Simulation summary

1. BN in F-43m, native N interstitial, charge +1, spin 1, about D2d symmetry, nucleus: B with 4 N at 1.56 to 1.59 Å, 3.85 Å from the atom with the most spin, mean of 4 alike: DD-PBE0 on HSE06 geometries ¹¹B isotropic HFCC -0.29 MHz, axial part b of the boron-11 hyperfine tensor (where A∥ = a + 2b) 0.33 MHz, nuclear quadrupole coupling constant of ¹¹B 0.36 MHz, spin-up minus spin-down electron count in the atom's Voronoi cell 0.000 electrons